Calculated properties

Sc3FeO in Pm-3m, #221 (biaxial ε∥ = -0.5%, (111) plane) was studied in PBEsol+DMFT, where its calculated Eg equals 0.00 eV.
güggenite (MgCu2O3) was studied in r²SCAN+rVV10, where its DOS near EF (about ±0.4 eV) equals 0.345 states/eV per atom.
Within r²SCAN, Zr6Ta3IrRh2 in Cmmm is found to have a mass density of 10.87 g/cm3, a ⟨dNN⟩ of 2.875 Å, a cell parameter a of 4.666 Å, a b lattice parameter of 13.99 Å, a c-axis length of 6.967 Å and an avg. distance from Rh to its 8 NNs of 2.850 Å.
Within PET-OMat-S (machine-learned potential), NaAlSnTe2Se2 in C2, #5 is found to have an average volume per atom of 34.5 Å3/atom.